Computed values

BaMgO2 [P4/nmm], S substituting for O (6-fold site), 1 in 16 by CAM-B3LYP → calculated largest energy gap near the Fermi level 7.093 eV, calculated E_LUMO − E_HOMO 7.093 eV
cubic UNi₂Sn by DFT-LDA → density of states within about 0.4 eV of the Fermi energy 1.689 states/eV per atom
Ag₂WSe₄, Nb_W in a sheet, sublattice concentration 1/4 by DFT (r2SCAN) → WF 5.73 eV
MgGa₂SiAs₄ [I4̄2m], (100) face, 5.8 Å thick film by DFT (r2SCAN) → γ_surf 1.02 J m⁻²
SnPb7S2Se4Te2 [I4/mmm] by hybrid DFT (HSE06) → average electron effective mass 0.14 m_0
Y₈RuCu₂ [C2/m], (110) face, 9.6 Å thick film by WC → density of states within about 0.2 eV of the Fermi energy 1.215 states/eV per atom
Sr3Mg9Zn2 [Immm], neutral Sr vacancy (17-fold site), 42-atom cell, from the pure elements by DFT (PBEsol) (remark: doubtful) → defect formation enthalpy ΔHf 1.55 eV
Hf2Co12P7 [P-6], neutral P vacancy (site 1 of 3), 42-atom cell by DFT-LDA → density of states within about 0.4 eV of the Fermi energy 0.814 states/eV per atom, spin polarization near the Fermi level -17.18 %, total spin magnetic moment of the cell 12.05 Bohr magnetons, largest local magnetic moment (spin contribution) 0.971 Bohr magnetons
Ta₂MoSi₂ [P4/mbm], (100) face, 9.8 Å thick film by N12 → WF 4.22 eV
Al5As2Sb3 [Cm] by hybrid DFT (HSE06) → calculated largest energy gap near the Fermi level 1.667 eV, calculated E_LUMO − E_HOMO 1.667 eV
cryolite-type sodium hexafluoronickelate(III), O_F (site 2 of 3), sublattice concentration 1/24 by PBE0 (remark: doubtful: the cell isn't fully relaxed) → calculated largest energy gap near the Fermi level 3.941 eV, calculated E_LUMO − E_HOMO 3.941 eV, total spin magnetic moment of the cell 5 Bohr magnetons, largest local magnetic moment (spin contribution) 0.913 Bohr magnetons
Mg6VZnO8 [P4/mmm], Cl substituting for O (next to 2 Mg, 2 V and 2 Zn), 6.25% Cl by DFT (r2SCAN) (remark: doubtful: the moment doesn't fit the electron count, so bands are partly filled on this k-mesh) → total spin magnetic moment of the cell 6.227 Bohr magnetons, largest local magnetic moment (spin contribution) 2.324 Bohr magnetons
europium(II) hydride [Pnma] by DFT (PBEsol) → formation energy from the elements -0.66 eV per atom
SnGe3Si6 [Imm2] by hybrid DFT (HSE06) → calculated largest energy gap near the Fermi level 0.603 eV, calculated E_LUMO − E_HOMO 0.603 eV
Ag₄In [R3̄m] by DFT-LDA (remark: doubtful) → density of states within about 0.2 eV of the Fermi energy 0.317 states/eV per atom
InAl₅Sb₆ [Cm], Te_Sb (site 6 of 6), sublattice concentration 1/18 by DFT (r2SCAN) → a-axis lattice constant 16.29 Å, average distance from the dopant site to its 4 nearest neighbors 2.787 Å, ΔV_atom/V_atom 0.405 %